Simulation summary

* tetragonal Ba2 Bi1 Pt4 Sb3 [P-4m2]: r2SCAN+rVV10 interband ε2 at 0.5 eV 60, interband ε2 at 0.75 eV 33, interband ε2 at 1 eV 21, interband ε2 at 1.25 eV 25, interband ε2 at 1.5 eV 18, interband ε2 at 2 eV 13
* triclinic Mn1 O24 P6 Ta3 [P1]: r2SCAN+U B/G 2.32, longitudinal wave velocity 4.91 km s⁻¹, vt 2.57 km s⁻¹, vm 2.88 km s⁻¹, Debye temp. 355 K, amorphous limit of the lattice thermal conductivity 0.96 W/(m·K)
* Zr3Rh4Sn [Pm]: DFT (r2SCAN) distance between the nearest zirconium and rhodium atoms 2.61 Å, distance between the nearest rhodium and tin atoms 2.69 Å
* YAsO3 [R3m]: r2SCAN shifted to the HSE06 gap optical absorption edge at 1 μm⁻¹ (direct transitions only) 5.72 eV, computed onset energy in excess of the band gap Eg 0.17 eV, optical absorption edge at 10 μm⁻¹ (direct transitions only) 5.77 eV, direct optical absorption coefficient α at λ = 589 nm 0.00 per μm, photovoltaic efficiency limit of a 0.5 μm film from direct optical transitions 0.0 %